r²SCAN+rVV10 run on bare non-crystalline HfO2, C atom (in C2H3O2; bonded to 3 H and C) of reacted acetic acid (split into C2H3O2 (on Hf) and H (on O)), coverage 0.84 per nm² (remark: one small patch, and a learned potential made the glass; other products may be lower) finished: d(C–H) = 1.09 angstrom, C-C bond distance = 1.50 angstrom, z coordinate relative to the highest non-hydrogen atom of the slab without adsorbate = 2.4 angstrom
r²SCAN+rVV10 run on (101) surface of α-cristobalite SiO2 with a single-silanol density of 4.9 nm⁻², C atom (in a molecule with no bond to the surface; bonded to 3 H and C; one of 3 alike) of intact adsorbed tBuNH2, coverage 0.61 per nm² finished: d(C–H) = 1.09 angstrom, C-C bond distance = 1.53 angstrom, z coordinate relative to the highest non-hydrogen atom of the slab without adsorbate = 3.3 angstrom
r²SCAN+rVV10 run on pristine Ir(111), C atom (bonded to H and 2 C, and to Ir of the surface; one of 4 alike) of intact adsorbed CoCp2, coverage 0.98 per nm² (remark: partly dissociated, with a bond stretched by over 18%; may be in another magnetic state) finished: d(C–H) = 1.09 angstrom, d_min(C–C) = 1.48 angstrom, d_max(C–C) = 1.52 angstrom, C–Ir(surf) bond length = 2.14 angstrom, z coordinate relative to the highest non-hydrogen atom of the slab without adsorbate = 2.1 angstrom
r²SCAN+rVV10 run on (3OH + H2O)/GaN(0001) with one adsorbate on each top-layer Ga, C atom (in C5H16NSi, which has no bond to the surface; bonded to 3 H and Si; C-Si 1.85 Å; one of 2 alike) of reacted SiMe3(NMe2) (turned into C5H16NSi (with H from the slab, with no bond to the surface)), coverage 0.95 per nm² (remark: the slab has an unscreened polarization field; the surface is metastable, as it has a lower form; other products may be lower) finished: d(C–H) = 1.09 angstrom, z coordinate relative to the highest non-hydrogen atom of the slab without adsorbate = 2.9 angstrom
r²SCAN+rVV10 run on hexagonal La2O3 with a bare (0001) surface, C atom (bonded to 3 H and Si; one of 6 alike) of intact adsorbed SiMe3(NHSiMe3), coverage 0.83 per nm² finished: d(C–H) = 1.09 angstrom, d(C–Si) = 1.88 angstrom, z coordinate relative to the highest non-hydrogen atom of the slab without adsorbate = 5.0 angstrom
r²SCAN+rVV10 run on bare anatase TiO2(101), C atom (bonded to 3 H and C; one of 2 alike) of intact adsorbed AlMe2(OiPr), coverage 0.86 per nm² finished: d(C–H) = 1.09 angstrom, C-C bond distance = 1.51 angstrom, z coordinate relative to the highest non-hydrogen atom of the slab without adsorbate = 2.7 angstrom
r²SCAN+rVV10 run on ZrO2(-111) (monoclinic, hydroxylated, bridging OH at 4.5 nm⁻²), C atom (bonded to 3 H and C; one of 4 alike) of intact adsorbed Si(OEt)4, coverage 0.75 per nm² (remark: a bond of the surface opens) finished: d(C–H) = 1.09 angstrom, C-C bond distance = 1.51 angstrom, z coordinate relative to the highest non-hydrogen atom of the slab without adsorbate = 2.7 angstrom
r²SCAN+rVV10 run on pristine C54 TiSi2(001), C atom (bonded to H, 2 C and Hf, and to Ti of the surface) of intact adsorbed HfCp(NMe2)3, coverage 0.64 per nm² (remark: the thin slab distorts; the surface is metastable, as it has a lower form; partly dissociated, with a bond stretched by over 18%; at best metastable, as a reacted form is lower) finished: d(C–H) = 1.25 angstrom, d_min(C–C) = 1.44 angstrom, d_max(C–C) = 1.45 angstrom, d(C–Hf) = 2.40 angstrom, C–Ti(surf) bond length = 2.46 angstrom, z coordinate relative to the highest non-hydrogen atom of the slab without adsorbate = 2.5 angstrom
r²SCAN+rVV10 run on clean 4H-SiC (11-20), C atom (in C2H6ClSi; bonded to 3 H and Si; one of 2 alike) of reacted SiMe3Cl (split into C2H6ClSi (on C and Si) and CH3 (on Si)), coverage 0.93 per nm² (remark: other products may be lower) finished: d(C–H) = 1.09 angstrom, d(C–Si) = 1.86 angstrom, z coordinate relative to the highest non-hydrogen atom of the slab without adsorbate = 3.1 angstrom
r²SCAN+rVV10 run on pristine Co(0001), C atom (bonded to H, 2 C and Ru; C-C 1.42 Å, C-Ru 2.20 Å; one of 6 alike) of intact adsorbed (benzene)(1,3-cyclohexadiene)ruthenium, coverage 1.19 per nm² (remark: partly dissociated, with a bond stretched by over 18%) finished: d(C–H) = 1.08 angstrom, z coordinate relative to the highest non-hydrogen atom of the slab without adsorbate = 4.6 angstrom
r²SCAN+rVV10 run on pristine Ru(0001), C atom (bonded to 3 H and C; C-C 1.51 Å) of intact adsorbed (3-aminopropyl)triethoxysilane, coverage 0.63 per nm² finished: d(C–H) = 1.09 angstrom, z coordinate relative to the highest non-hydrogen atom of the slab without adsorbate = 6.8 angstrom
r²SCAN+rVV10 run on amorphous InGaZnO4 surface with OH at an areal density of 6.9 nm⁻², C atom (in C2H6AlO; bonded to 2 H, C and Al) of the adsorbed product of the step O-AlEt2* + H2O → O-AlEt(OH)* + C2H6 (earlier: AlEt3 monomer binds at O-H and loses Et as C2H6), coverage 0.86 per nm² (remark: one small patch, and a learned potential made the glass; the surface is metastable, as it has a lower form; the product may have lower forms) finished: d(C–H) = 1.10 angstrom, C-C bond distance = 1.54 angstrom, d(C–Al) = 1.96 angstrom, z coordinate relative to the highest non-hydrogen atom of the slab without adsorbate = 1.8 angstrom
r²SCAN+rVV10 run on fluorinated wurtzite ZnO(0001), with 5.6 bridging F per nm², C atom (in C2H3O2; bonded to 3 H and C) of reacted acetic acid (split into C2H3O2 (on Zn) and H (on F)), coverage 0.92 per nm² (remark: the slab has an unscreened polarization field; other products may be lower) finished: d(C–H) = 1.09 angstrom, C-C bond distance = 1.49 angstrom, z coordinate relative to the highest non-hydrogen atom of the slab without adsorbate = 2.6 angstrom
r²SCAN+rVV10 run on pristine Mo(110), C atom (bonded to H, 2 C and Hf, and to Mo of the surface) of intact adsorbed HfCp(NMe2)3, coverage 0.89 per nm² (remark: partly dissociated, with a bond stretched by over 18%) finished: d(C–H) = 1.09 angstrom, d_min(C–C) = 1.48 angstrom, d_max(C–C) = 1.49 angstrom, d(C–Hf) = 2.88 angstrom, C–Mo(surf) bond length = 2.15 angstrom, z coordinate relative to the highest non-hydrogen atom of the slab without adsorbate = 2.4 angstrom
r²SCAN+rVV10 run on bare In0.5Ga0.5As(110), C atom (bonded to H and 2 C; one of 3 alike) of intact adsorbed pyridine, coverage 0.69 per nm² (remark: the alloy is an ordered stand-in) finished: d(C–H) = 1.08 angstrom, d_min(C–C) = 1.38 angstrom, d_max(C–C) = 1.39 angstrom, z coordinate relative to the highest non-hydrogen atom of the slab without adsorbate = 3.0 angstrom
r²SCAN+rVV10 run on bare Cu2O(111) surface, C atom (in C8H21N2Si; bonded to 3 H and C; one of 4 alike) of reacted SiH2(NEt2)2 (split into C8H21N2Si (on Cu and O) and H (on Cu)), coverage 0.81 per nm² (remark: another termination may be more stable; the surface is metastable, as it has a lower form; includes a rearrangement of the slab; other products may be lower) finished: d(C–H) = 1.09 angstrom, C-C bond distance = 1.52 angstrom, z coordinate relative to the highest non-hydrogen atom of the slab without adsorbate = 3.8 angstrom